compound & space group & case & method & result \\
\hline
CuAl2-type NiTa2 & - & As substituting for Ni (AsNi), substituted fraction x = 1/8 & DFT-PBEsol & substitutional energy -0.96 eV \\
MgMnAu2 & Fm-3m & (110) surface, 6.8 Å film & DFT-PBEsol & electron work function 4.27 eV \\
SnGe2SiC2 & P1 & - & DFT-r2SCAN & ⟨d_NN⟩ for Sn 2.257 angstrom \\
Zn4HgSTe4(100) slab & Imm2 & 8.5 Å thick & DFT-HSE06 & calculated E_g (direct) 2.412 eV \\
RbO2F2(010) slab & C2/m & 8.8 Å thick & optB86b-vdW & EA 5.41 eV \\
GaCrSe3 & Cmc2_1 & 2D form, 2-layer-thick film & DFT-HSE06 & E_vac − E_VBM 6.12 eV \\
Ru5Mo2W & Fmm2 & neutral interstitial B (B_{i}), 32-atom simulation cell, with respect to the elemental phases & DFT-r2SCAN & ΔE_f 0.08 eV \\
PtIr2Ti3 & - & (101)-oriented film, ~11 Å thick ({301} of the parent tetragonal lattice), outermost Ir replaced by Rh & vdW-DF2 & calculated energy band gap 0.00 eV \\